Computed values

Compound, Symmetry, Theory, Result
AsCa4OSb, I4mm, r2SCAN meta-GGA, average on-site force constant of Ca 87 N/m; average on-site force constant of Sb 84 N/m; average on-site force constant of As 77 N/m; average on-site force constant of O 122 N/m
SrZn2P2, P-3m1, r2SCAN meta-GGA, average on-site force constant of Sr 86 N/m; average on-site force constant of Zn 79 N/m; average on-site force constant of P 133 N/m
HfMnS6Sc2, R3, r2SCAN meta-GGA, average on-site force constant of Mn 65 N/m; average on-site force constant of Sc 127 N/m; average on-site force constant of Hf 174 N/m; average on-site force constant of S 117 N/m
AgInMg2Se4, I-42m, r2SCAN+rVV10, average on-site force constant of Ag 49 N/m; average on-site force constant of Mg 97 N/m; average on-site force constant of In 147 N/m; average on-site force constant of Se 119 N/m
Al2InN3, Cc, r2SCAN meta-GGA, average on-site force constant of In 269 N/m; average on-site force constant of Al 327 N/m; average on-site force constant of N 301 N/m
CuF4Pd, P21/c, r2SCAN+rVV10, average on-site force constant of Cu 238 N/m; average on-site force constant of Pd 356 N/m; average on-site force constant of F 137 N/m
ISe2Tl5, I4/mcm, r2SCAN+rVV10, average on-site force constant of Tl 30 N/m; average on-site force constant of Se 42 N/m; average on-site force constant of I 33 N/m
C3Nb2V2, C2/m, r2SCAN meta-GGA, average on-site force constant of Nb 265 N/m; average on-site force constant of V 287 N/m; average on-site force constant of C 278 N/m
Ag2GeO6Sc2, C2/m, r2SCAN meta-GGA, average on-site force constant of Ag 125 N/m; average on-site force constant of Sc 255 N/m; average on-site force constant of Ge 384 N/m; average on-site force constant of O 213 N/m
NaFeO2 (sodium ferrite), P41212, r2SCAN+U, average on-site force constant of Na 61 N/m; average on-site force constant of Fe 351 N/m; average on-site force constant of O 202 N/m
Te2O5 (ditellurium pentoxide), P21, r2SCAN meta-GGA, average on-site force constant of Te 544 N/m; average on-site force constant of O 234 N/m
B20 GeRu, P213, r2SCAN meta-GGA, average on-site force constant of Ru 237 N/m; average on-site force constant of Ge 187 N/m
B1 zinc oxide, -, r2SCAN meta-GGA, average on-site force constant of Zn 135 N/m; average on-site force constant of O 136 N/m
Al10Ba3O20Pt, C2/m, r2SCAN meta-GGA, average on-site force constant of Ba 102 N/m; average on-site force constant of Pt 817 N/m; average on-site force constant of Al 417 N/m; average on-site force constant of O 277 N/m
ordered ZrTe0.5S1.5, C2/m, r2SCAN+rVV10, average on-site force constant of Zr 157 N/m; average on-site force constant of Te 107 N/m; average on-site force constant of S 122 N/m
Fe2VAl, Fm-3m, r2SCAN meta-GGA, average on-site force constant of Fe 244 N/m; average on-site force constant of V 226 N/m; average on-site force constant of Al 221 N/m